When Cs8P2S in Immm is calculated with HSE06, the calculated least direct gap is 1.42 eV and the calculated band gap with spin-orbit coupling is 1.14 eV. When KBrF in I4/mmm is calculated with r²SCAN+rVV10, the calculated least direct gap is 2.38 eV. When C9H11MnN9O2 in C2/c is calculated with HSE06, the calculated least direct gap is 2.95 eV. When Rb2Hg2Te2S in C2/m is calculated with HSE06, the calculated least direct gap is 1.55 eV, the calculated band gap with spin-orbit coupling is 1.10 eV and the calculated least direct gap with spin-orbit coupling is 1.38 eV.